Within HSE06, the (010) face of BaO₆Cl₂ in Fdd2, #43 (film 10.0 angstroms in thickness) is found to have an E_surf of 0.17 J/m^2.